DFT results

* Ru3V2Y (P4/mmm), at 12 GPa: DFT-PBEsol calculated band gap Eg 0.00 eV
* P4SrZn5 (P-3m1): DFT-r2SCAN calculated band gap Eg 0.00 eV
* C8H4Cl2N2 (C2/c), at 1 GPa: r2SCAN+D3(BJ) calculated band gap Eg 2.59 eV
* CH3SiNO (Pnma): HSE06+D3(BJ) calculated band gap Eg 7.15 eV
* O8SiY4 (C2/m), at 1.5 GPa: HSE06@PBE calculated band gap Eg 5.19 eV
* Pb2SSe3Sn2 (P3m1), at 4.5 GPa: DFT-HSE06 calculated band gap Eg 0.84 eV
* Co2RuSi4W2 (P3m1): DFT-HSE06 calculated band gap Eg 0.55 eV
* LiNaS4V2 (P-3m1): rVV10 calculated band gap Eg 0.44 eV